Simulation summary

Compound  Space group  Functional  Hole effective mass (harmonic mean over directions) [m_0]
SiO2  Fddd  DFT (LDA)  2.299